Computed values

an O vacancy near the interface of SiO2 on the polar faces of 4H-SiC, 4.0 Å into the amorphous SiO2 from interface 1, the Si face, (0001), of 4H-SiC against SiO2, at a site bonded to 2 Si, Fermi level at the VBM of 4H-SiC, against O2 molecules
functional: HISS
remark: one site in one model; a nearby site is lower; a lower state of another sort isn't counted; not checked against measurements
formation energy (charge +2): 6.21 eV

clean CoSi$_{2}$(111) surface with Si–Co–Si trilayer termination, surface Si atom (bonded to 3 Co and 2 Si, and to Co of the adsorbate; level with the adsorbate-free surface's top heavy atom) beside reacted Co2(CO)8 (split into 2 × C4CoO4 (on Co and Si)), at a coverage of 0.91/nm²
functional: PBEsol ΔSCF on r2SCAN+rVV10 geometries
remark: its lab check passed, but had no case like this; other products may be lower
core-level Si 2p3/2 binding energy (from the Fermi level, calibrated to one measured line): 99.29 eV
core-level Si 2p3/2 binding-energy shift (relative to the substrate's own line): -0.29 eV